Simulation summary

Calculations on interstitial Cu in wurtzite ZnO in P63mc (charge +1) with hybrid DFT (HSE06) yield a distance between Cu and its 2nd closest neighboring Zn atom of 2.40 angstrom and a radial Cu–Zn force constant k$_r$ (2nd closest neighbouring Zn atom) of 4.5 eV/Å².